First-principles data

TiZrPb<sub>2</sub>O<sub>6</sub> [P4/mmm], under an applied pressure of 4.5 GPa by DFT-PBEsol → atomic volume 12.9 A^3/atom
TiZrMg<sub>2</sub>O<sub>6</sub> [I4/m] by r²SCAN+rVV10 → electron effective mass m* 0.96 mₑ
GeSi<sub>3</sub>O<sub>8</sub> [C2], -2% equibiaxial strain in (001) by PBE+D3(BJ) → calculated smallest valence-to-conduction band gap at the same k-point 4.657 eV
ZnMgSSe [P3m1], +1.5% equibiaxial strain in (0001) by TASK → calculated smallest valence-to-conduction band gap at the same k-point 3.246 eV
TiZnCdSe<sub>4</sub> [I-4], -3% equibiaxial strain in (001) by DFT-PBEsol → atomic volume 24.6 A^3/atom
PtTiSe<sub>2</sub>Te<sub>2</sub> [P-3m1] by r²SCAN+rVV10 (remark: doubtful: it includes the strain energy of another functional's geometry) → formation energy per atom -0.80 eV atom⁻¹
Ti<sub>3</sub>HfO<sub>8</sub> [P-4m2] by revPBE → calculated VBM–CBM gap 2.39 eV
CuAu-type GaInAs<sub>2</sub> by PET-OMat-S (machine-learned potential) → stiffness matrix element C44 37.33 GPa, Hill-averaged Poisson ratio 0.265, Vickers hardness (empirical model) 4.368 GPa, longitudinal wave velocity of the polycrystalline aggregate 4.167 km s⁻¹, aggregate shear-wave velocity V<sub>S</sub> 2.358 km s⁻¹, Debye temperature from elastic constants 261.3 K